First-principles data

| Crystal | Symmetry | Method | Remark | Net moment [μB/atom] |
|---|---|---|---|---|
| O1-NiO₂ | - | DFT-r2SCAN | - | 0.0 |
| Cu₃WSe₅ | P6₃/mmc | r2SCAN+rVV10 | - | 0.0 |
| NiCu4P2 | P63cm | r2SCAN+rVV10 | - | 0.0 |
| ordered Hg₀.₅Zn₀.₅As₂ | P4₁ | r2SCAN+rVV10 | - | 0.0 |
| Li₃Ba₃BeB₂₃ | P4mm | DFT-r2SCAN | - | 0.0 |
| RbBaAs | F-43m | DFT-r2SCAN | - | 0.0 |
| alpha-Al2S3 | P61 | DFT-r2SCAN | - | 0.0 |
| GeTaWS7 | P2/m | r2SCAN+rVV10 | - | 0.0 |
| VMnRuAl | F-43m | DFT-r2SCAN | - | 0.3 |
| MgMnIr | P4/nmm | DFT-r2SCAN | - | 0.0 |
| LaMgGaTe₄ | Ama2 | r2SCAN+rVV10 | - | 0.0 |
| HgZnS2 | I-42d | r2SCAN+rVV10 | - | 0.0 |
| BaU₂O₆ | Pnma | r2SCAN+U | - | 0.0 |
| Mn3Sc2In6Al13O36 | Cm | DFT-r2SCAN | - | 0.1 |
| Mg₃Al₃N₅ | P1 | DFT-HSE06 | - | 0.0 |
| Cr₂Nb₃O₁₀ | P4₂/mnm | r2SCAN+U | the magnetic order is undecided | 0.5 |
| LaBiPdS₅ | Pmc2₁ | r2SCAN+rVV10 | - | 0.0 |
| Ge₃Se₄ | P-3m1 | r2SCAN+rVV10 | - | 0.0 |
| V2Ni | Cmmm | DFT-r2SCAN | - | 0.0 |
| Ca₂OSe | R-3m | DFT-r2SCAN | - | 0.0 |
| Bi₂Sb | P-3m1 | r2SCAN+rVV10 | - | 0.0 |
| KGa₃Te₈Cl₁₂ | R32 | r2SCAN+rVV10 | - | 0.0 |
| VPdAs | P-62m | DFT (LDA) | - | 0.0 |
| Mo₂CoAs₃ | C2/m | r2SCAN+rVV10 | the magnetic order is undecided | 0.2 |
| Li₂SrNiCuN₂ | I-4m2 | DFT-PBEsol | - | 0.0 |
| Pt₂HfAl | Fm-3m | DFT-r2SCAN | - | 0.0 |
| MgSO₃·5H₂O | P1 | DFT-r2SCAN | - | 0.0 |
| NiTi₂NbN₅ | P-1 | DFT-r2SCAN | - | 0.0 |
| BaLa₅Ga₃ | Pnma | DFT-r2SCAN | - | 0.2 |
| MgSiO₂(TeO₃) | C2/c | r2SCAN+rVV10 | - | 0.0 |
| InRhO₂(OH)₂ | Pm | r2SCAN+rVV10 | - | 0.0 |
| MnVSe₃F | C2/m | r2SCAN+rVV10 | - | 0.8 |